Compound  Symmetry  Case  Theory  Result
Ga26N21O3  Pm, #6  wavelength: 555, thickness: 200  r2SCAN  minimum plasma frequency over polarization directions 0.26 eV; ratio of the second-largest to the largest principal plasma energy 0.79; spectral width of the transparent region above the lowest plasmon frequency 0.86 eV; reflectivity at 555 nm 15 %; negative of the ratio of the real to the imaginary part of the permittivity at 555 nm 0.00; CIELAB lightness 45
Sr3Ag8TiNb3O13  P4/n  -  r2SCAN+rVV10  minimum plasma frequency over polarization directions 0.01 eV; ratio of the second-largest to the largest principal plasma energy 1; α_sol (flat surface) 52 %; daylight transmittance at a film thickness of 10 nm 54 %; negative of the ratio of the real to the imaginary part of the permittivity at 633 nm 0.13; reflectivity at 633 nm 51 %
Ru2Ir  Cmcm  wavelength: 633, thickness: 10  PBEsol  minimum plasma frequency over polarization directions 6.79 eV; ratio of the second-largest to the largest principal plasma energy 1; reflectivity at 633 nm 76 %; negative of the ratio of the real to the imaginary part of the permittivity at 633 nm 0.56; CIELAB lightness 89; a* (redness/greenness) 1
Cu3K2Se3  P63/mcm, #193  -  r2SCAN+rVV10  minimum plasma frequency over polarization directions 0.05 eV; ratio of the second-largest to the largest principal plasma energy 1; α_sol (flat surface) 64 %; daylight transmittance at a film thickness of 10 nm 96 %; negative of the ratio of the real to the imaginary part of the permittivity at 633 nm 0.00; reflectivity at 633 nm 4 %
N8Sc3TaZr3  R-3m, #166  -  r2SCAN  minimum plasma frequency over polarization directions 4.54 eV; ratio of the second-largest to the largest principal plasma energy 1; α_sol (flat surface) 57 %; daylight transmittance at a film thickness of 10 nm 87 %; negative of the ratio of the real to the imaginary part of the permittivity at 633 nm 0.00; reflectivity at 633 nm 6 %
Li2Na5Te2  P4/nmm, #129  -  r2SCAN  minimum plasma frequency over polarization directions 0.13 eV; ratio of the second-largest to the largest principal plasma energy 1; α_sol (flat surface) 48 %; daylight transmittance at a film thickness of 10 nm 93 %; negative of the ratio of the real to the imaginary part of the permittivity at 800 nm 7.19; reflectivity at 800 nm 86 %
F5Hg2Te  C2, #5  wavelength: 326, thickness: 10  r2SCAN  minimum plasma frequency over polarization directions 0.02 eV; ratio of the second-largest to the largest principal plasma energy 0.99; spectral width of the transparent region above the lowest plasmon frequency 1.53 eV; reflectivity at 326 nm 17 %; negative of the ratio of the real to the imaginary part of the permittivity at 326 nm 0.00; CIELAB lightness 40
Ca7Nb8O24  Pm  wavelength: 633, thickness: 10  r2SCAN  minimum plasma frequency over polarization directions 3.51 eV; ratio of the second-largest to the largest principal plasma energy 0.97; spectral width of the transparent region above the lowest plasmon frequency 2.55 eV; reflectivity at 633 nm 16 %; negative of the ratio of the real to the imaginary part of the permittivity at 633 nm 0.00; CIELAB lightness 23
Ba7Bi8O24  Pm-3m, #221  -  r2SCAN  minimum plasma frequency over polarization directions 3.72 eV; ratio of the second-largest to the largest principal plasma energy 1; α_sol (flat surface) 53 %; daylight transmittance at a film thickness of 10 nm 90 %; negative of the ratio of the real to the imaginary part of the permittivity at 633 nm 0.00; reflectivity at 633 nm 1 %
Ga6N5O  P3m1, #156  -  r2SCAN  minimum plasma frequency over polarization directions 1.03 eV; ratio of the second-largest to the largest principal plasma energy 1; α_sol (flat surface) 80 %; daylight transmittance at a film thickness of 200 nm 6 %; negative of the ratio of the real to the imaginary part of the permittivity at 555 nm 0.00; reflectivity at 555 nm 14 %
PRh2  Fm-3m, #225  wavelength: 248, thickness: 10  r2SCAN  minimum plasma frequency over polarization directions 6.85 eV; ratio of the second-largest to the largest principal plasma energy 1; reflectivity at 248 nm 45 %; negative of the ratio of the real to the imaginary part of the permittivity at 248 nm 0.00; CIELAB lightness 76; a* (redness/greenness) 3
La2O5Sr3  I4/mmm, #139  -  r2SCAN  minimum plasma frequency over polarization directions 0.27 eV; ratio of the second-largest to the largest principal plasma energy 1; α_sol (flat surface) 55 %; daylight transmittance at a film thickness of 10 nm 83 %; negative of the ratio of the real to the imaginary part of the permittivity at 633 nm 0.70; reflectivity at 633 nm 48 %
BaLaTe3Th  P3m1, #156  wavelength: 633, thickness: 10  r2SCAN  minimum plasma frequency over polarization directions 2.40 eV; ratio of the second-largest to the largest principal plasma energy 1; reflectivity at 633 nm 24 %; negative of the ratio of the real to the imaginary part of the permittivity at 633 nm 0.00; CIELAB lightness 53; a* (redness/greenness) 2
AuLiSn  P63/mmc, #194  -  r2SCAN  minimum plasma frequency over polarization directions 5.64 eV; ratio of the second-largest to the largest principal plasma energy 0.71
half-Heusler MnPtSn  F-43m  -  r2SCAN  minimum plasma frequency over polarization directions 6.36 eV; ratio of the second-largest to the largest principal plasma energy 1; α_sol (flat surface) 38 %; daylight transmittance at a film thickness of 10 nm 49 %; negative of the ratio of the real to the imaginary part of the permittivity at 633 nm 0.11; reflectivity at 633 nm 30 %
Cu2MgS3  Cc, #9  -  r2SCAN  minimum plasma frequency over polarization directions 2.37 eV; ratio of the second-largest to the largest principal plasma energy 0.92; α_sol (flat surface) 49 %; daylight transmittance at a film thickness of 200 nm 5 %; negative of the ratio of the real to the imaginary part of the permittivity at 555 nm 0.00; reflectivity at 555 nm 19 %